Task: estimate the DFT (r2SCAN) result for LaCu₂SnN in Cmcm.
Answer: resistivity–mean free path product along the worst axis 41.9 ×10⁻¹⁶ Ω m²

Q: What does DFT (r2SCAN) give for Ti₄VPd₃ in P4/mmm?
A: The crystal density is 7.55 g/cm3.

Q: What does hybrid DFT (HSE06) give for Ba₂ThHfO₆ in I4/m?
A: The calculated minimum direct energy gap is 5.98 eV, the calculated E_gap with SO coupling is 5.41 eV and the calculated minimum direct band gap with spin-orbit coupling is 5.72 eV.

Q: What does hybrid DFT (HSE06) give for LiAc₂RhO₆ in C2/m?
A: The calculated minimum direct energy gap is 1.17 eV.

Q: What does DFT (r2SCAN) give for SrAu8Al4 in I4/mmm?
A: The Au 5d PDOS per atom integrated over occupied states is 9.7, the band center ε_5d − EF of occupied Au states is -5.04 eV, the Al 3p PDOS per atom integrated over occupied states is 2.6 and the band center ε_3p − EF of occupied Al states is -4.27 eV.

Q: What does DFT (r2SCAN) give for SrAg2SnSi in I4mm?
A: The G is 33.0 GPa, the Young's modulus of elasticity is 84.9 GPa, the negative ratio of transverse to axial strain is 0.29, the crystal density is 6.56 g/cm3, the inverse volume compressibility is 66.3 GPa and the universal anisotropy index A^U is 0.28.

Task: estimate the DFT (r2SCAN) result for TaP₄ in C2/c.
Answer: electric field gradient (EFG) Vzz at tantalum nuclei 11.5 ×10²¹ V/m², quadrupole asymmetry parameter for tantalum 0.03, size of the Ta NMR quadrupolar coupling CQ 879 MHz and position of the highest-frequency peak in the tantalum NQR spectrum 188 MHz

Q: What does DFT (r2SCAN) give for BaAgGa in P2₁3?
A: The Ba 5p PDOS per atom integrated over occupied states is 6.0, the band center ε_5p − EF of occupied Ba states is -14.07 eV, the Ag 4d PDOS per atom integrated over occupied states is 9.8, the band center ε_4d − EF of occupied Ag states is -5.14 eV, the Ga 4s PDOS per atom integrated over occupied states is 1.6 and the band center ε_4s − EF of occupied Ga states is -6.01 eV.